crystal & space group & system & method & remark & result & experiment \\
\hline
GaAlN2 & P3m1 & - & PBE+D3 & doubtful: it includes the strain energy of another functional's geometry & ΔE$_{f}$ -1.01 eV/atom & - \\
Fe-Sn compound Fe$_{3}$Sn & - & (0001)-oriented slab, ~8 Å thick, outermost Sn replaced by Re & r2SCAN meta-GGA & doubtful & density of states within about 0.2 eV of the Fermi energy 1.030 states/eV per atom; spin polarization near the Fermi level -23.40 %; largest local magnetic moment (spin contribution) 2.727 μB & - \\
L12 Pd$_{3}$Fe(111) surface & - & 4.4-Å-thick slab & r2SCAN meta-GGA & - & calculated E$_{g}$ 0.00 eV & bulk Pd3Fe (Pm-3m): band gap = 0 eV (a metal, no gap) \\
Ni-Al compound NiAl$_{5}$ & P2/m & (001) surface plane, 19.4-Å-thick slab & r2SCAN meta-GGA & doubtful: the cells may differ in a second way, such as a distortion that only some of them made, so their differences needn't come from the stated change & γ$_{surf}$ 0.88 J/m2 & - \\
monoclinic InGaO3 & C2/m & (100) surface, 6.3 Å film & DFT (PBEsol) & - & γ$_{surf}$ 0.47 J/m2 & - \\
Li-Mg compound Li$_{5}$Mg & P$\bar{6}$m2 & (11$\bar{2}$0) surface plane, 6.1-Å-thick slab & DFT (PBEsol) & - & work function φ 3.03 eV & - \\
MnFeSSe & Pmm2 & 2D form, 1L nanosheet & HSEsol & doubtful: the cells may be in different spin or electronic states, so their differences needn't come from the stated change & magnetic moment 1.04 μB/atom & - \\
Mo-Pt-Au compound Mo$_{2}$Pt$_{3}$Au$_{3}$ & P4mm & - & PET-MAD-S 1.6 (machine-learned potential) & - & incompressibility 194 GPa & - \\
GeSiO$_{4}$ & C222$_{1}$ & - & PBE+D3 & doubtful: it includes the strain energy of another functional's geometry & ΔE$_{f}$ -2.14 eV/atom & - \\
mercury barium copper oxide HgBa$_{2}$CuO$_{4}$ & P4/mmm & - & DFT (PBEsol) & - & density of states within about 0.4 eV of the Fermi energy 0.105 states/eV per atom & - \\
zirconium ditelluride & P$\bar{3}$m1 & 2D form, 4-layer slab & PBE+D3(BJ) & - & energy of cleavage 0.61 J/m2 & - \\
B$_{3}$N$_{2}$As(100) surface & Imm2 & 5.7-Å-thick slab & DFT-LDA & - & γ$_{surf}$ 0.16 J/m2 & - \\